Within HSEsol, the point defect Y_In^× in YScAgIn (F-43m, no. 216) (32-atom cell) is found to have a N(E) within ~0.4 eV of EF of 0.634 states/eV per atom.

Se substituting for Pt in PtTe (R-3m) (1 in 14) was studied in DFT-HSE06, where its N(E) within ~0.4 eV of EF equals 0.374 states/eV per atom.